Simulation summary

rhombohedral strontium uranate (SrUO4) (R-3m), calculated at 600 K; DFT-r2SCAN; frequency at 50% cumulative lattice thermal conductivity 80 cm^-1; frequency at 90% cumulative lattice thermal conductivity 411 cm^-1
monoclinic Ca2MnZrO6 (calcium manganese zirconium oxide) (P2_1/c); r²SCAN+U; phonon free energy at 50 K 65 meV/atom; phonon free energy at 100 K 64 meV/atom; phonon free energy at 200 K 57 meV/atom; phonon free energy at 298 K 41 meV/atom; phonon free energy at 600 K -42 meV/atom; phonon free energy at 1000 K -207 meV/atom
monoclinic CuCo3P4O16 (Pm), calculated at 300 K; r²SCAN+U; median mean free path of heat-carrying phonons 17 nm; κ-weighted median phonon speed 3.0 km/s; median lifetime of heat-carrying phonons 4.6 ps
trigonal Li3PrBi2 intermetallic (P-3m1); r²SCAN + spin-orbit coupling (remark: The undoped crystal's own electrons and holes change the coefficient by 10 μV/K or more up to 10²⁰ per cm³ at 300 K, up to 10²⁰ at 600 K and up to 10²⁰ at 900 K, and the second set's often at heavier doping and lower temperature too. Those values, of which some even have their sign reversed, hang on the overlap, and on giving electrons and holes the same relaxation time. r2SCAN can close a real gap. In the DFT code and without spin-orbit coupling, HSE06 gives these bands no gap); intrinsic electron or hole concentration at room temperature 1.9e+20 cm^-3; intrinsic electron or hole concentration at 600 K 2.2e+20 cm^-3; intrinsic electron or hole concentration at 900 K 2.7e+20 cm^-3
monoclinic bismuth scandate, calculated at 600 K; DFT-r2SCAN; median mean free path of heat-carrying phonons 4.3 nm; κ-weighted median phonon speed 2.1 km/s; median lifetime of heat-carrying phonons 2.9 ps
monoclinic ZnMo2O7 (zinc molybdenum oxide) (P2_1), free carriers (electrons); HSE06 + spin-orbit coupling (remark: The electrons are so heavy that they may hop rather than move in bands, which the calculation assumes); (PF/τ)_max (300 K) 5.9 ×10¹⁰ W/(m K² s); (PF/τ)_max (600 K) 9.8 ×10¹⁰ W/(m K² s); (PF/τ)_max (900 K) 11 ×10¹⁰ W/(m K² s)
trigonal NaTlF4 (sodium thallium fluoride) (P3_121); DFT-r2SCAN; main Raman peak position 413 cm^-1; area percentage of the strongest Raman peak 49; absolute Raman scattering efficiency of the strongest line 180 ×10⁻⁹ per cm per sr; total Raman scattering efficiency 370 ×10⁻⁹ per cm per sr; average electronic dielectric constant 2.62
Nb2B3 (Cmcm), B 1s core level, reference: ZrB2, in space group 191; DFT-r2SCAN; binding energy below the Fermi energy 188.34 eV; XPS binding energy shift 0.44 eV; initial-state core-level shift 0.58 eV; final-state contribution to the core-level shift -0.14 eV
CdIn4As4S (R3m); r²SCAN+rVV10 (remark: without LO-TO splitting); ω_max(Γ) 308 cm^-1
hexagonal GaZr3N2 (gallium zirconium nitride) (P6_3/mmc); DFT-r2SCAN; Zr–N nearest-neighbor distance 2.28 angstrom; Ga–Zr nearest-neighbor distance 2.91 angstrom
trigonal Ba3Ge6O9N4 (P3), free carriers (electrons); r²SCAN + spin-orbit coupling; absolute Seebeck coefficient S(T = 600 K) at doping level N = 1e+18 cm⁻³ -466 μV K⁻¹; absolute Seebeck coefficient S(T = 600 K) at doping level N = 1e+19 cm⁻³ -272 μV K⁻¹; absolute Seebeck coefficient S(T = 600 K) at doping level N = 1e+20 cm⁻³ -107 μV K⁻¹
trigonal iron(III) chloride (FeCl3) (P312); r²SCAN+U+rVV10 and HSE06; high-frequency dielectric constant 4.03; vibrational part of the static dielectric constant 4.30; refractive index 2.01; birefringence 0.284; reflectivity below the band gap 0.112; electronic polarizability αe 11.1 Å³ per formula unit
Pd2Ga2Al (P-3m1); DFT-r2SCAN; dω_max/dP 5.2 cm-1/GPa; Grüneisen parameter of the highest-frequency mode 2.23; minimum phonon Gruneisen parameter with a low-frequency cutoff of 50 cm-1 1.2; K 132 GPa
hexagonal Zr5AgSb3 (zirconium silver antimonide) (P6_3/mcm); DFT-r2SCAN; mean linear CTE at room temperature 9.8 ×10⁻⁶ K⁻¹; mean coefficient of linear thermal expansion from 300 to 1000 K 10.2 ×10⁻⁶ K⁻¹; fully quasi-harmonic thermal expansion coefficient at room temperature 10.3 ×10⁻⁶ K⁻¹; electronic contribution to the CTE 0.1 ×10⁻⁶ K⁻¹; Grüneisen parameter γ at room temperature 1.86; thermal pressure slope αV·KT at room temperature 3.5 MPa/K
Pb2(CO3)Br2 (P4/mbm); DFT-r2SCAN; Fröhlich α (electrons) 3.52; electron-polaron binding energy Eb 86 meV; electron polaron effective mass 1.1 m_0; dimensionless Fröhlich hole–phonon coupling constant 5.67; mean longitudinal optical phonon energy 23 meV
hexagonal Mn3Sr5O12F (P6_3/m); r²SCAN+U; mean on-site interatomic force constant (IFC) for Sr 109 N/m; mean on-site interatomic force constant (IFC) for Mn 697 N/m; mean on-site interatomic force constant (IFC) for O 221 N/m; mean on-site interatomic force constant (IFC) for F 64 N/m
hexagonal InSrAsO (P6_3mc), positive charge carriers (holes); HSE06 + spin-orbit coupling; absolute Seebeck coefficient S(T = 300 K) at doping level N = 1e+18 cm⁻³ 399 μV K⁻¹; absolute Seebeck coefficient S(T = 300 K) at doping level N = 1e+19 cm⁻³ 212 μV K⁻¹; absolute Seebeck coefficient S(T = 300 K) at doping level N = 1e+20 cm⁻³ 83 μV K⁻¹; absolute Seebeck coefficient S(T = 300 K) at doping level N = 1e+21 cm⁻³ 40 μV K⁻¹
BaTiTeO6 (P-31c); DFT-r2SCAN; √⟨u_c²⟩ of Ba at 298 K 0.080 angstrom; rms displacement of Ba perpendicular to c at 298 K 0.108 angstrom; √⟨u_c²⟩ of Ti at 298 K 0.106 angstrom; rms displacement of Ti perpendicular to c at 298 K 0.073 angstrom; √⟨u_c²⟩ of Te at 298 K 0.081 angstrom; rms displacement of Te perpendicular to c at 298 K 0.069 angstrom
monoclinic Zr2Se3S3 (Pm); r²SCAN+rVV10 (remark: without LO-TO splitting); ω_max(Γ) 528 cm^-1
NiAsO4 (I41md), at 300 K; r²SCAN+U; frequency at 50% cumulative lattice thermal conductivity 105 cm^-1; frequency at 90% cumulative lattice thermal conductivity 299 cm^-1
TiSb2 (I4/mcm), electrons; HSE06 + spin-orbit coupling; (PF/τ)_max (300 K) 3.8 ×10¹⁰ W/(m K² s); (PF/τ)_max (600 K) 16 ×10¹⁰ W/(m K² s); (PF/τ)_max (900 K) 29 ×10¹⁰ W/(m K² s)
Gd3MnGaS7 (P63); DFT-r2SCAN; mean on-site interatomic force constant (IFC) for Gd 113 N/m; mean on-site interatomic force constant (IFC) for Mn 82 N/m; mean on-site interatomic force constant (IFC) for Ga 194 N/m; mean on-site interatomic force constant (IFC) for S 118 N/m
triclinic Sr4ZrN4 (strontium zirconium nitride) (P-1); DFT-r2SCAN; mean on-site interatomic force constant (IFC) for Sr 106 N/m; mean on-site interatomic force constant (IFC) for Zr 387 N/m; mean on-site interatomic force constant (IFC) for N 133 N/m
monoclinic Ba2FeN2 (barium iron nitride) (C2/m); DFT-HSE06; high-frequency dielectric constant 7.21; refractive index 2.69; birefringence 0.510; reflectivity below the band gap 0.209; electronic polarizability αe 17.0 Å³ per formula unit
tetragonal BaSm2PtO5 (barium samarium platinum oxide) (P4/mbm); DFT-r2SCAN; √⟨u_c²⟩ of O at 298 K 0.087 angstrom; rms displacement of O perpendicular to c at 298 K 0.093 angstrom
elpasolite UNaCs2Cl6; r²SCAN+U (remark: has imaginary modes; without LO-TO splitting); ω_max(Γ) 279 cm^-1
Lu3NbO7 (P-1); DFT-r2SCAN; E_above_hull 27 meV/atom; cohesive energy per atom 7.17 eV/atom; crystallographic density Dx 8.69 g/cm3
Zn3Al2Se6 (R3), electrons; HSE06 + spin-orbit coupling; (PF/τ)_max (300 K) 1.7 ×10¹⁰ W/(m K² s); (PF/τ)_max (600 K) 4.6 ×10¹⁰ W/(m K² s); (PF/τ)_max (900 K) 14 ×10¹⁰ W/(m K² s)
orthorhombic LGSe (LiGaSe2) (Pna2_1), calculated at 300 K; DFT-r2SCAN; size of cubic forces relative to harmonic forces in per cent for classical thermal motion 21; four-phonon scattering as a percentage of all scattering of heat-carrying phonons 13; percentage of lattice thermal conductivity from wave-like tunnelling 1
rhombohedral nickel orthotellurate (Ni3TeO6) (R3); r²SCAN+U; net magnetic moment μ 0.00 μB/atom
orthorhombic barium metavanadate (BaV2O6) (C222); DFT-r2SCAN; NLO coefficient d_powder 0.39 pm/V; maximum SHG coefficient d for parallel pump and harmonic polarizations 0.53 pm/V; Miller's delta 0.022 pm/V
tetragonal BaSr3Ti4O12 (barium strontium titanium oxide) (I4mm), O 1s core electrons; DFT-HSE06; VBM-referenced binding energy (BE) 526.41 eV